DFT results

r²SCAN+rVV10 gives a surface Zr atom (bonded to 6 O, and to I of the adsorbate; 1.7 Å below the adsorbate-free surface's top heavy atom) beside reacted HI (split into I (on Zr) and H (on O)) on hydroxylated m-ZrO2(-111) at a bridging OH coverage of 4.5 nm⁻² (areal coverage of 0.75 per square nanometer) (remark: other products may be lower) a minimum bond distance r_min(Zr–O) of 2.07 Å, a longest Zr–O bond of 2.25 Å and a Zr(surface)-I(adsorbate) bond distance of 3.06 Å.